First-principles data

Compound	Case	Functional	Binding energy of the two layers [J/m²]
carbon	2D sheet, 2L, parallel orientation, C eclipsing C	DFT-LDA	0.119
molybdenum diselenide	2D sheet, bilayer, parallel stacking, Se above a hollow site	DFT-LDA	0.218
ordered In0.5Ga0.5S	2D sheet, 2L, θ = 180°, S atop Ga	PBE+D3(BJ)	0.285
BiSbS3	2D sheet, two monolayers in the same orientation, sulfur above bismuth	PBE+D3(BJ)	0.311
InAlO3	2D sheet, bilayer, 180° twist, O above subsurface O	PET-OMat-S+D3(BJ) (machine-learned potential)	0.338
ordered GaTe0.5Se0.5	2D sheet, two monolayers in the same orientation, tellurium above selenium	MACE-MPA-0+D3(BJ) (machine-learned potential)	0.200
molybdenum ditelluride	2D sheet, 2L, parallel orientation, Te eclipsing Te	DFT-LDA	0.079
InGaSSe	2D sheet, bilayer, parallel stacking, Se above a hollow site	CHGNet 0.3.0+D3(BJ) (machine-learned potential)	0.415
ZrAsBr	2D sheet, 180°-twisted bilayer, As-on-As stacking	PBE+D3(BJ)	0.312
GaSe	sheet, two layers, parallel, Se over a hollow	revPBE+D3(BJ)	0.471
Bi2Se2Te	2D sheet, two monolayers in the same orientation, selenium above bismuth	DFT-LDA	0.236
SnS2	sheet, two layers, turned 180°, S over a deeper S	PET-OMAD-S+D3(BJ) (machine-learned potential)	0.465
ZrSSe	sheet, two layers, turned 180°, S over S	DFT-LDA	0.184
CdCl2	sheet, two layers, turned 180°, Cl over Cd	PBE+D3(BJ)	0.181
SiSSe	2D sheet, two monolayers in the same orientation, selenium above sulfur	PBE+D3(BJ)	0.237
tungsten ditelluride	2D sheet, bilayer, one layer rotated by 180°, Te at the hollow site	rev-vdW-DF2	0.294